Calculated properties

diamond cubic Si (Fd-3m), Ge on Si's site next to interstitial Si, charge -1, spin 1/2, about Cs symmetry, nucleus: Si with 4 Si at 2.35 to 2.37 Å, 5.24 Å from the atom with the most spin, mean of 2 alike by r²SCAN on HSE06 geometries (remark: probably depends on the cell's size; sensitive to the k-mesh; rough, as it's sensitive to the k-mesh; the isotropic part lacks core polarization) → A_iso(²⁹Si) -6.03 MHz, axial spin-dipolar term b of the ²⁹Si A-tensor (A∥ = a_iso + 2b) -1.69 MHz